Relaxed structures from a DFT study of these cases:
- a Ga dangling bond (backed by three N) with Mg in place of the Ga near the interface of Si3N4 on the polar faces of GaN
- a Ga dangling bond (backed by three N) near the interface of Si3N4 on the polar faces of GaN

They can include metastable forms and reference structures, such as a clean host or a free molecule. Learned potentials proposed many of the starting structures, and made any amorphous part.

A periodic cell (Ga74H20MgN146Si50, charge -1, net moment 1 μB), relaxed in r2SCAN:
291
Lattice="11.4786 0 0 -0.4415 11.4701 0 -0.2932 -0.2245 23.9293" pbc="T T T"
H 7.24 10.31 0.021
N 10.161 1.231 0.445
N 0.033 6.628 0.545
N 9.183 4.403 0.686
N 1.685 0.432 0.836
N 6.992 1.965 0.793
N 3.838 2.713 0.838
N 0.762 3.565 0.837
N 6.132 4.98 0.764
N 2.166 8.857 0.829
N 10.539 9.635 0.782
N 4.302 11.091 0.782
N 3.057 5.776 0.859
N 8.304 7.355 0.925
N 5.264 8.079 0.89
N 7.417 10.406 1.01
Ga 8.737 2.498 1.254
Ga 10.135 7.84 1.349
Ga 9.232 10.973 1.319
Ga 0.403 1.678 1.363
Ga 5.691 3.171 1.41
Ga 10.95 4.873 1.421
Ga 4.752 6.261 1.413
Ga 1.785 7.029 1.366
Ga 0.841 10.184 1.387
Ga 6.527 0.275 1.451
Ga 3.371 0.902 1.456
Ga 2.584 4.086 1.466
Ga 7.845 5.56 1.461
Ga 3.916 9.339 1.493
Ga 6.998 8.615 1.556
N 0.356 1.742 3.337
N 8.795 2.506 3.268
N 10.967 4.833 3.339
N 1.692 7.09 3.348
N 10.106 7.848 3.308
N 9.22 10.94 3.295
N 6.531 0.199 3.4
N 3.472 0.95 3.403
N 5.653 3.261 3.366
N 2.57 4.003 3.405
N 7.874 5.55 3.378
N 4.814 6.317 3.38
N 3.909 9.366 3.409
N 0.814 10.126 3.358
N 7.002 8.614 3.457
Ga 1.682 0.452 3.997
Ga 10.091 1.239 3.996
Ga 7.011 1.998 3.965
Ga 3.9 2.735 4.035
Ga 0.804 3.51 4.003
Ga 9.21 4.268 3.986
Ga 6.101 5.03 4.023
Ga 3.024 5.807 3.987
Ga -0.052 6.603 4.018
Ga 8.351 7.337 4.017
Ga 2.12 8.863 4.023
Ga 10.531 9.649 3.978
Ga 7.455 10.43 4.008
Ga 5.229 8.084 4.057
Ga 4.341 11.161 4.061
N 7.006 1.991 5.928
N 9.215 4.276 5.932
N 3.02 5.807 5.945
N 10.529 9.651 5.933
N 1.688 0.461 5.963
N 10.092 1.228 5.954
N 3.901 2.744 5.979
N 0.81 3.513 5.953
N 6.114 5.034 5.959
N -0.067 6.585 5.96
N 8.343 7.347 5.953
N 5.227 8.098 5.984
N 2.127 8.878 5.965
N 7.454 10.418 5.954
N 4.34 11.165 5.999
Ga 6.558 0.213 6.605
Ga 3.445 0.971 6.647
Ga 0.38 1.734 6.635
Ga 8.76 2.495 6.594
Ga 5.671 3.245 6.605
Ga 2.578 4.024 6.613
Ga 10.98 4.79 6.597
Ga 7.884 5.556 6.566
Ga 4.783 6.303 6.603
Ga 1.712 7.088 6.598
Ga 10.103 7.881 6.604
Ga 7.003 8.628 6.578
Ga 3.893 9.374 6.613
Ga 0.809 10.156 6.63
Ga 9.216 10.915 6.613
N 8.754 2.502 8.541
N 5.668 3.242 8.546
N 10.991 4.795 8.543
N 7.883 5.572 8.496
N 4.786 6.293 8.54
N 1.715 7.092 8.533
N 10.109 7.908 8.548
N 6.998 8.631 8.515
N 3.89 9.354 8.539
N 6.551 0.2 8.554
N 3.445 0.974 8.594
N 0.386 1.734 8.596
N 2.578 4.023 8.561
N 0.816 10.153 8.59
N 9.216 10.914 8.566
Ga 9.203 4.305 9.134
Ga -0.055 6.605 9.144
Ga 8.334 7.359 9.126
Ga 5.234 8.086 9.143
Ga 10.085 1.234 9.202
Ga 6.985 1.981 9.208
Ga 6.129 5.024 9.162
Ga 3.012 5.804 9.206
Ga 2.135 8.865 9.225
Ga 7.443 10.403 9.19
Ga 4.321 11.137 9.196
Ga 1.703 0.448 9.322
Ga 3.901 2.76 9.267
Ga 0.836 3.517 9.251
Ga 10.546 9.685 9.289
N 8.349 7.384 11.037
N 10.045 1.252 11.136
N 9.198 4.346 11.056
N 6.158 5.014 11.096
N 3.001 5.827 11.145
N -0.061 6.639 11.062
N 5.258 8.039 11.071
N 7.447 10.392 11.147
N 4.324 11.043 11.094
N 6.983 1.962 11.172
N 3.916 2.832 11.194
N 0.827 3.536 11.24
N 2.145 8.84 11.177
N 1.653 0.425 11.27
N 10.544 9.733 11.313
Ga 6.473 0.136 11.716
Ga 8.759 2.569 11.703
Ga 10.964 4.869 11.655
Ga 7.872 5.634 11.715
Ga 4.801 6.259 11.703
Ga 10.091 7.899 11.736
Ga 7.001 8.596 11.704
Ga 3.948 9.285 11.736
Ga 0.341 1.71 11.849
Ga 5.672 3.257 11.806
Ga 1.676 7.066 11.818
Mg 3.512 0.964 11.908
Ga 2.617 4.066 11.922
Ga 9.129 11.003 11.864
Ga 0.922 10.123 11.985
H 0.169 1.558 13.392
N 5.64 11.323 13.54
N 8.951 2.953 13.553
N 10.8 5.202 13.591
N 8.088 5.782 13.633
N 4.982 6.154 13.6
N 10.002 7.823 13.637
N 6.993 8.293 13.599
N 1.405 7.138 13.744
N 4.061 8.702 13.745
N 5.63 3.3 13.816
N 2.955 4.28 13.807
N 9.015 -0.014 13.933
H -0.008 4.537 14.005
N 1.58 9.827 13.959
H 6.592 3.516 14.086
Si 9.152 4.573 14.08
H 4.267 9.654 14.091
Si 8.403 7.422 14.151
Si 5.492 7.641 14.193
Si 4.577 4.678 14.337
Si -0.212 6.839 14.267
H 0.439 2.659 14.445
Si 5.484 1.242 14.503
Si 2.397 8.346 14.477
H 9.316 10.961 14.473
Si 6.94 11.144 14.614
Si 8.795 1.704 14.697
N 7.196 1.353 15.21
N 0.552 3.385 15.161
Si 2.184 3.888 15.266
Si 0.899 10.592 15.256
N 1.516 0.799 15.51
N 9.203 4.329 15.749
N 10.672 10.629 15.683
N 4.627 0.379 15.948
N 10.069 1.824 15.907
N 3.369 2.711 15.853
N 5.697 7.643 15.91
N 8.473 7.852 15.863
N -0.383 6.781 16.021
N 6.598 10.165 15.954
N 4.704 4.826 16.084
Si 10.605 3.445 16.168
N 2.811 8.039 16.172
Si -0.118 0.797 16.27
Si 3.023 1.147 16.295
H 9.056 5.123 16.358
N 1.953 5.236 16.408
Si 7.042 8.578 16.449
Si 9.81 7.578 16.9
Si 4.379 7.906 16.908
N 1.296 10.025 16.907
Si 5.261 10.831 16.937
H 6.393 2.005 17.023
Si 4.547 3.325 16.962
Si 3.452 5.373 17.202
Si 0.501 5.736 17.153
Si -0.358 10.192 17.302
N 11.065 4.194 17.614
Si 2.519 9.153 17.606
N 4.261 9.535 17.576
N 5.701 2.335 17.704
H 6.809 6.038 17.844
N 2.579 1.339 17.94
N 10.312 8.907 17.948
N -0.153 0.309 18.003
N 9.398 6.429 18.093
N 4.063 6.677 18.107
N 6.866 0.103 18.184
N 3.511 3.981 18.198
N 7.098 8.747 18.166
H 2.018 0.606 18.347
H 8.753 2.122 18.628
N 0.606 6.73 18.595
Si 7.928 5.983 18.797
Si 2.671 2.721 18.934
Si 7.379 10.343 18.887
Si 5.926 1.262 19.14
N 9.635 2.192 19.131
Si 10.059 3.873 19.05
N 8.353 4.416 19.336
N 2.104 8.835 19.345
Si 10.361 0.673 19.421
Si 10.567 6.499 19.375
N 8.983 10.656 19.517
Si 10.117 9.284 19.649
Si 6.503 8.11 19.726
Si 4.276 6.264 19.826
Si 1.606 7.254 19.945
N 4.98 -0.071 19.955
N 1.292 3.017 19.964
N 3.796 2.297 20.138
N 10.923 4.963 20.08
N 5.429 4.893 20.173
N 2.565 5.845 20.279
N 7.501 6.847 20.256
N 9.904 7.759 20.324
N 4.896 7.908 20.283
N 6.641 9.74 20.324
N 6.394 2.466 20.363
Si 7.113 4.028 20.435
N 2.143 0.306 20.518
Si 1.121 4.641 20.613
N -0.026 9.877 20.611
Si 1.72 10.052 20.59
Si 3.777 0.734 20.797
Si 4.893 3.359 20.755
Si 4.783 9.729 20.804
N 10.989 0.928 21.139
Si 1.131 1.59 21.055
H -0.386 10.693 21.123
Si 8.697 7.362 21.474
H 0.168 8.223 21.528
N 0.707 7.358 21.57
N 3.141 9.866 21.682
Si 7.262 10.084 21.921
N 8.365 0.276 22.152
N 7.365 4.29 22.175
N 0.772 4.821 22.324
N 8.208 8.737 22.326
N 4.52 3.629 22.416
N 9.547 6.018 22.368
N 5.532 10.14 22.41
H 7.566 0.813 22.511
N 4.079 0.932 22.475
Si 9.805 1.252 22.501
N 1.675 2.294 22.539
N 10.121 3.027 22.523
H 5.5 6.114 22.565
Si -0.162 6.23 22.653
Si 8.969 4.388 22.839
Si 5.789 4.716 22.943
Si 3.429 2.399 23.046
Si 0.381 3.345 23.045
Si 4.052 10.821 22.961
H 1.931 8.631 23.737
H 10.173 9.395 23.69
H 7.958 7.284 23.844
H 5.008 7.91 23.8

A periodic cell (Ga74H20MgN146Si50), relaxed in r2SCAN:
291
Lattice="11.4786 0 0 -0.4415 11.4701 0 -0.2932 -0.2245 23.9293" pbc="T T T"
H 7.232 10.298 0.018
N 10.16 1.232 0.438
N 0.032 6.629 0.542
N 9.183 4.405 0.683
N 1.685 0.431 0.832
N 6.991 1.964 0.791
N 3.838 2.712 0.839
N 0.761 3.565 0.835
N 6.131 4.979 0.765
N 2.166 8.855 0.827
N 10.537 9.634 0.777
N 4.301 11.091 0.778
N 3.056 5.773 0.858
N 8.302 7.353 0.921
N 5.262 8.076 0.889
N 7.414 10.402 1.005
Ga 8.735 2.497 1.248
Ga 10.132 7.839 1.344
Ga 9.229 10.97 1.309
Ga 6.527 0.273 1.447
Ga 0.402 1.676 1.357
Ga 5.691 3.169 1.409
Ga 10.949 4.873 1.418
Ga 4.749 6.26 1.413
Ga 1.784 7.027 1.362
Ga 0.84 10.182 1.382
Ga 3.369 0.899 1.454
Ga 2.583 4.084 1.466
Ga 7.844 5.559 1.459
Ga 3.915 9.337 1.489
Ga 6.997 8.612 1.554
N 0.354 1.736 3.333
N 8.793 2.5 3.264
N 10.964 4.827 3.336
N 1.69 7.083 3.345
N 10.102 7.842 3.304
N 9.216 10.934 3.288
N 6.528 0.193 3.398
N 3.47 0.943 3.402
N 5.649 3.254 3.367
N 2.568 3.996 3.406
N 7.871 5.544 3.377
N 4.811 6.311 3.38
N 3.907 9.36 3.407
N 0.811 10.12 3.355
N 6.999 8.607 3.456
Ga 1.68 0.446 3.99
Ga 10.088 1.231 3.985
Ga 7.009 1.992 3.958
Ga 3.897 2.727 4.032
Ga 0.8 3.504 3.995
Ga 9.208 4.262 3.979
Ga 6.098 5.024 4.018
Ga 3.021 5.801 3.982
Ga -0.055 6.597 4.011
Ga 8.348 7.33 4.013
Ga 2.118 8.856 4.014
Ga 10.526 9.642 3.968
Ga 7.452 10.422 4
Ga 5.226 8.078 4.052
Ga 4.339 11.154 4.057
N 10.086 1.215 5.947
N 7.002 1.981 5.926
N 0.805 3.504 5.948
N 9.211 4.267 5.928
N 3.017 5.795 5.944
N 10.521 9.639 5.926
N 1.685 0.45 5.962
N 3.896 2.73 5.982
N 6.11 5.022 5.958
N -0.071 6.574 5.955
N 8.338 7.336 5.952
N 5.224 8.085 5.984
N 2.124 8.865 5.958
N 7.449 10.406 5.95
N 4.336 11.153 6
Ga 6.557 0.201 6.593
Ga 3.441 0.956 6.644
Ga 0.372 1.725 6.616
Ga 8.758 2.485 6.581
Ga 5.667 3.234 6.594
Ga 2.572 4.013 6.602
Ga 10.975 4.78 6.587
Ga 7.879 5.544 6.559
Ga 4.779 6.289 6.596
Ga 1.707 7.076 6.587
Ga 10.098 7.869 6.594
Ga 6.999 8.618 6.573
Ga 3.889 9.358 6.602
Ga 0.802 10.139 6.609
Ga 9.21 10.903 6.605
N 6.549 0.186 8.55
N 8.751 2.491 8.532
N 5.661 3.227 8.543
N 10.986 4.78 8.538
N 7.875 5.555 8.495
N 4.784 6.271 8.54
N 1.711 7.075 8.527
N 10.101 7.89 8.541
N 6.992 8.619 8.517
N 3.886 9.332 8.535
N 3.44 0.95 8.611
N 0.374 1.724 8.582
N 2.572 4.008 8.56
N 0.805 10.128 8.572
N 9.208 10.899 8.565
Ga 9.2 4.292 9.125
Ga -0.06 6.59 9.132
Ga 8.329 7.343 9.114
Ga 5.231 8.063 9.133
Ga 10.076 1.221 9.189
Ga 6.987 1.969 9.183
Ga 3.895 2.752 9.242
Ga 0.827 3.503 9.24
Ga 6.126 5.006 9.155
Ga 3.007 5.791 9.198
Ga 2.127 8.847 9.208
Ga 7.437 10.389 9.189
Ga 4.333 11.104 9.177
Ga 1.667 0.423 9.278
Ga 10.537 9.663 9.272
N 8.34 7.364 11.03
N 10.035 1.239 11.128
N 9.196 4.333 11.05
N 6.154 4.978 11.109
N 2.998 5.808 11.144
N -0.064 6.624 11.052
N 5.255 8.005 11.066
N 4.349 10.999 11.095
N 1.6 0.39 11.231
N 6.987 1.956 11.153
N 3.906 2.807 11.2
N 0.823 3.519 11.237
N 2.139 8.823 11.166
N 7.43 10.385 11.164
N 10.533 9.709 11.301
Ga 10.96 4.857 11.646
Ga 6.474 0.151 11.717
Mg 3.462 0.908 11.664
Ga 8.762 2.56 11.694
Ga 7.873 5.617 11.713
Ga 4.798 6.229 11.7
Ga 10.082 7.878 11.723
Ga 6.995 8.575 11.691
Ga 3.94 9.242 11.72
Ga 0.326 1.696 11.84
Ga 5.668 3.217 11.761
Ga 1.668 7.05 11.808
Ga 9.131 10.985 11.84
Ga 2.604 4.056 11.918
Ga 0.905 10.094 11.972
H 0.173 1.542 13.385
N 8.946 2.945 13.55
N 6.077 0.113 13.573
N 10.796 5.197 13.582
N 8.084 5.771 13.634
N 5.024 6.095 13.599
N 9.998 7.816 13.625
N 6.986 8.283 13.588
N 1.402 7.128 13.736
N 4.068 8.667 13.733
N 2.962 4.272 13.802
N 9.018 -0.011 13.928
N 5.597 3.14 13.911
N 1.595 9.822 13.945
H -0.008 4.536 13.996
H 6.574 3.422 14.077
Si 9.156 4.569 14.08
Si 8.403 7.417 14.145
H 4.267 9.608 14.107
Si 5.502 7.604 14.189
Si -0.217 6.835 14.26
H 0.457 2.669 14.444
Si 4.562 4.656 14.367
Si 2.392 8.332 14.471
H 9.31 10.947 14.472
Si 6.955 11.181 14.616
Si 5.723 1.413 14.687
Si 8.884 1.705 14.708
N 0.565 3.403 15.15
Si 0.916 10.591 15.243
N 7.331 1.377 15.348
Si 2.183 3.916 15.268
N 1.558 0.8 15.492
N 9.214 4.321 15.748
N 10.691 10.65 15.664
N 3.381 2.746 15.849
N 4.691 0.5 15.921
N 10.134 1.836 15.902
N 5.699 7.646 15.902
N 8.472 7.862 15.852
N 6.582 10.173 15.916
N -0.385 6.789 16.012
N 4.711 4.846 16.098
Si 10.63 3.463 16.173
N 2.811 8.037 16.164
Si -0.07 0.805 16.273
Si 3.04 1.186 16.29
H 9.053 5.111 16.358
N 1.956 5.262 16.397
Si 7.041 8.588 16.436
Si 9.807 7.584 16.893
Si 4.381 7.927 16.896
N 1.297 10.024 16.89
Si 5.279 10.865 16.925
Si 4.545 3.357 16.992
H 6.465 2.11 17.109
Si 3.445 5.404 17.207
Si 0.503 5.757 17.152
Si -0.356 10.196 17.288
N 4.25 9.581 17.521
N 11.083 4.212 17.614
Si 2.515 9.161 17.601
N 5.709 2.387 17.738
H 6.815 6.043 17.834
N 2.594 1.358 17.929
N 10.306 8.917 17.932
N -0.129 0.314 17.996
N 9.401 6.434 18.086
N 4.066 6.705 18.105
N 7.088 8.773 18.148
N 6.856 0.124 18.174
N 3.492 4.008 18.201
H 2.052 0.613 18.342
H 8.753 2.136 18.643
N 0.609 6.751 18.588
Si 7.931 5.988 18.793
Si 2.675 2.735 18.941
Si 7.378 10.363 18.881
Si 10.068 3.886 19.05
N 9.654 2.204 19.11
Si 5.916 1.277 19.161
N 8.359 4.423 19.336
N 2.114 8.849 19.335
Si 10.374 0.684 19.412
Si 10.571 6.512 19.372
N 8.987 10.674 19.495
Si 10.116 9.296 19.638
Si 6.508 8.127 19.717
Si 4.282 6.277 19.828
Si 1.609 7.268 19.944
N 4.981 -0.067 19.951
N 1.303 3.028 19.968
N 3.824 2.297 20.115
N 10.933 4.977 20.075
N 5.431 4.9 20.167
N 7.503 6.861 20.244
N 2.57 5.861 20.274
N 9.902 7.772 20.314
N 4.901 7.925 20.274
N 6.647 9.755 20.316
N 6.408 2.471 20.38
Si 7.121 4.037 20.44
N 2.146 0.32 20.506
Si 1.128 4.654 20.616
N -0.023 9.889 20.593
Si 1.722 10.064 20.582
Si 3.779 0.738 20.797
Si 4.901 3.367 20.76
Si 4.785 9.735 20.805
N 10.992 0.936 21.131
Si 1.133 1.597 21.056
H -0.385 10.701 21.11
Si 8.698 7.373 21.469
H 0.165 8.232 21.522
N 0.706 7.368 21.563
N 3.141 9.877 21.675
Si 7.264 10.095 21.918
N 8.365 0.286 22.142
N 7.365 4.306 22.176
N 0.776 4.829 22.323
N 8.209 8.747 22.318
N 4.516 3.637 22.415
N 9.549 6.027 22.36
N 5.533 10.147 22.404
H 7.566 0.824 22.497
N 4.081 0.939 22.472
Si 9.805 1.259 22.498
N 1.678 2.3 22.538
N 10.123 3.034 22.517
H 5.492 6.119 22.566
Si -0.161 6.237 22.651
Si 8.971 4.397 22.838
Si 5.787 4.722 22.947
Si 3.429 2.404 23.049
Si 0.382 3.352 23.044
Si 4.053 10.827 22.96
H 1.93 8.629 23.734
H 10.173 9.393 23.685
H 7.954 7.28 23.84
H 5.007 7.905 23.799

A periodic cell (Ga74H20MgN146Si50, charge +2), relaxed in r2SCAN:
291
Lattice="11.4786 0 0 -0.4415 11.4701 0 -0.2932 -0.2245 23.9293" pbc="T T T"
H 7.222 10.301 0.02
N 10.157 1.233 0.44
N 0.027 6.632 0.543
N 9.179 4.405 0.686
N 6.985 1.966 0.799
N 3.835 2.716 0.842
N 0.755 3.568 0.84
N 6.125 4.982 0.766
N 2.163 8.86 0.824
N 10.532 9.637 0.774
N 4.295 11.094 0.782
N 1.679 0.445 0.89
N 3.046 5.774 0.909
N 8.295 7.354 0.922
N 5.257 8.081 0.886
N 7.408 10.404 1.006
Ga 8.732 2.501 1.258
Ga 10.12 7.843 1.349
Ga 9.222 10.97 1.315
Ga 0.374 1.695 1.376
Ga 5.688 3.176 1.42
Ga 10.94 4.878 1.427
Ga 4.766 6.269 1.419
Ga 1.76 7.045 1.378
Ga 0.828 10.168 1.386
Ga 6.526 0.271 1.458
Ga 3.39 0.907 1.471
Ga 2.568 4.062 1.48
Ga 7.843 5.562 1.466
Ga 3.913 9.339 1.495
Ga 6.993 8.615 1.558
N 0.349 1.738 3.34
N 8.787 2.502 3.265
N 10.96 4.829 3.34
N 1.686 7.085 3.347
N 10.099 7.844 3.305
N 9.212 10.935 3.289
N 6.524 0.195 3.402
N 3.464 0.946 3.409
N 5.645 3.256 3.371
N 2.564 4.002 3.411
N 7.866 5.546 3.379
N 4.803 6.312 3.378
N 3.903 9.363 3.409
N 0.809 10.126 3.351
N 6.994 8.609 3.457
Ga 1.675 0.449 4.004
Ga 10.078 1.231 3.994
Ga 7.006 1.993 3.969
Ga 3.896 2.73 4.042
Ga 0.792 3.509 4.007
Ga 9.201 4.264 3.986
Ga 6.096 5.026 4.024
Ga 3.017 5.805 3.997
Ga -0.064 6.599 4.019
Ga 8.343 7.332 4.018
Ga 2.117 8.861 4.02
Ga 10.519 9.644 3.973
Ga 7.449 10.422 4.007
Ga 5.223 8.082 4.058
Ga 4.338 11.154 4.065
N 10.083 1.217 5.95
N 6.998 1.983 5.932
N 9.207 4.268 5.931
N 3.014 5.796 5.95
N 10.519 9.641 5.926
N 1.682 0.451 5.968
N 3.891 2.732 5.987
N 0.803 3.505 5.954
N 6.104 5.025 5.96
N -0.074 6.576 5.959
N 8.334 7.337 5.954
N 5.219 8.085 5.986
N 2.12 8.866 5.96
N 7.446 10.407 5.953
N 4.332 11.155 6.004
Ga 6.554 0.202 6.598
Ga 0.367 1.726 6.623
Ga 8.754 2.487 6.587
Ga 5.665 3.236 6.599
Ga 2.568 4.016 6.61
Ga 10.97 4.782 6.592
Ga 7.876 5.546 6.563
Ga 4.777 6.291 6.603
Ga 1.702 7.077 6.594
Ga 10.093 7.87 6.597
Ga 6.996 8.619 6.576
Ga 3.885 9.359 6.606
Ga 0.797 10.14 6.615
Ga 9.206 10.904 6.608
Ga 3.438 0.956 6.651
N 8.748 2.491 8.536
N 5.657 3.228 8.549
N 10.984 4.781 8.542
N 7.872 5.556 8.499
N 4.781 6.272 8.547
N 1.709 7.074 8.533
N 10.099 7.89 8.543
N 6.989 8.619 8.519
N 3.883 9.332 8.538
N 6.547 0.186 8.553
N 3.437 0.951 8.618
N 0.371 1.726 8.586
N 2.569 4.009 8.567
N 0.803 10.128 8.576
N 9.206 10.9 8.567
Ga 9.197 4.292 9.126
Ga -0.063 6.591 9.133
Ga 8.325 7.344 9.115
Ga 5.229 8.065 9.135
Ga 10.073 1.221 9.191
Ga 6.986 1.968 9.183
Ga 3.892 2.752 9.242
Ga 0.823 3.503 9.241
Ga 6.125 5.007 9.155
Ga 3.006 5.792 9.2
Ga 2.124 8.848 9.208
Ga 7.435 10.389 9.188
Ga 4.332 11.104 9.178
Ga 1.662 0.423 9.28
Ga 10.533 9.663 9.271
N 8.338 7.364 11.033
N 10.035 1.241 11.132
N 9.194 4.332 11.054
N 6.154 4.978 11.114
N -0.066 6.624 11.056
N 5.254 8.003 11.072
N 4.349 10.997 11.097
N 1.595 0.391 11.236
N 6.986 1.953 11.155
N 3.905 2.806 11.21
N 0.824 3.521 11.244
N 3 5.807 11.156
N 2.137 8.821 11.169
N 7.431 10.384 11.165
N 10.53 9.707 11.303
Ga 10.956 4.857 11.644
Ga 6.476 0.147 11.713
Mg 3.46 0.903 11.655
Ga 8.761 2.558 11.695
Ga 5.671 3.215 11.749
Ga 7.874 5.617 11.707
Ga 4.802 6.229 11.697
Ga 10.08 7.878 11.719
Ga 6.995 8.577 11.69
Ga 3.938 9.242 11.715
Ga 0.323 1.697 11.845
Ga 1.664 7.05 11.802
Ga 9.131 10.985 11.836
Ga 2.603 4.053 11.906
Ga 0.897 10.094 11.961
H 0.172 1.561 13.395
N 6.087 0.108 13.573
N 8.935 2.946 13.556
N 10.789 5.197 13.584
N 8.078 5.775 13.638
N 5.029 6.091 13.608
N 9.995 7.806 13.626
N 6.983 8.288 13.593
N 1.408 7.11 13.743
N 4.065 8.66 13.739
N 2.98 4.28 13.825
N 9.025 -0.013 13.929
N 5.602 3.135 13.929
H -0.018 4.53 13.991
N 1.582 9.801 13.951
H 6.586 3.407 14.074
Si 9.15 4.566 14.084
H 4.262 9.604 14.107
Si 8.398 7.422 14.151
Si 5.502 7.613 14.195
Si -0.221 6.826 14.265
Si 4.599 4.649 14.388
H 0.463 2.681 14.451
Si 2.394 8.326 14.472
H 9.318 10.943 14.468
Si 6.965 11.173 14.614
Si 5.743 1.407 14.68
Si 8.889 1.7 14.708
N 0.564 3.417 15.16
Si 0.911 10.583 15.245
Si 2.168 3.941 15.295
N 7.338 1.368 15.355
N 1.561 0.795 15.486
N 10.689 10.65 15.669
N 9.211 4.328 15.755
N 4.692 0.518 15.915
N 10.137 1.84 15.905
N 3.358 2.77 15.864
N 5.701 7.644 15.909
N 8.473 7.863 15.858
N 6.58 10.171 15.918
N -0.383 6.792 16.019
N 4.728 4.848 16.115
Si 10.624 3.467 16.181
N 2.816 8.033 16.172
Si -0.071 0.806 16.273
Si 3.039 1.187 16.278
H 9.046 5.12 16.361
N 1.962 5.278 16.418
Si 7.042 8.588 16.442
Si 9.808 7.587 16.899
Si 4.387 7.929 16.904
N 1.295 10.022 16.893
Si 5.284 10.875 16.92
Si 4.555 3.362 17.003
H 6.472 2.111 17.119
Si 3.457 5.412 17.223
Si 0.497 5.764 17.163
Si -0.358 10.197 17.292
N 4.242 9.591 17.511
N 11.085 4.216 17.623
Si 2.51 9.163 17.608
N 5.703 2.374 17.741
H 6.819 6.041 17.84
N 2.592 1.363 17.921
N 10.306 8.918 17.939
N -0.124 0.317 18
N 9.407 6.439 18.099
N 4.074 6.712 18.118
N 6.85 0.123 18.178
N 3.495 4.008 18.206
N 7.084 8.773 18.154
H 2.007 0.633 18.303
H 8.755 2.139 18.648
N 0.61 6.753 18.6
Si 7.935 5.988 18.798
Si 2.677 2.728 18.946
Si 7.376 10.365 18.885
N 9.656 2.206 19.115
Si 10.07 3.886 19.058
Si 5.908 1.269 19.17
N 8.367 4.427 19.347
N 2.118 8.849 19.34
Si 10.374 0.686 19.414
Si 10.574 6.516 19.384
N 8.986 10.678 19.496
Si 10.113 9.304 19.639
Si 6.512 8.132 19.723
Si 4.29 6.283 19.84
N 4.982 -0.077 19.959
N 1.317 3.027 19.984
Si 1.614 7.27 19.95
N 3.842 2.286 20.102
N 10.949 4.979 20.082
N 5.436 4.901 20.167
N 7.51 6.867 20.25
N 2.576 5.862 20.282
N 9.899 7.778 20.325
N 4.906 7.926 20.284
N 6.65 9.758 20.323
N 6.411 2.473 20.376
Si 7.128 4.037 20.446
N 2.146 0.32 20.502
Si 1.145 4.656 20.626
N -0.024 9.886 20.599
Si 1.722 10.064 20.585
Si 3.779 0.733 20.799
Si 4.902 3.367 20.761
Si 4.787 9.731 20.815
N 10.991 0.933 21.135
Si 1.129 1.59 21.061
H -0.389 10.693 21.122
Si 8.696 7.374 21.486
H 0.168 8.237 21.529
N 0.697 7.365 21.56
N 3.137 9.876 21.681
Si 7.265 10.099 21.925
N 8.362 0.291 22.144
N 7.362 4.304 22.18
N 0.784 4.828 22.333
N 8.209 8.749 22.328
N 4.509 3.638 22.414
N 9.551 6.022 22.36
N 5.532 10.147 22.41
H 7.561 0.83 22.496
N 4.078 0.938 22.474
Si 9.801 1.259 22.502
N 10.122 3.036 22.517
N 1.67 2.285 22.552
H 5.487 6.119 22.564
Si -0.163 6.236 22.659
Si 8.967 4.395 22.845
Si 5.785 4.724 22.949
Si 0.373 3.347 23.049
Si 4.053 10.827 22.966
Si 3.43 2.402 23.053
H 1.929 8.629 23.731
H 10.162 9.393 23.682
H 7.943 7.281 23.841
H 5.004 7.911 23.795
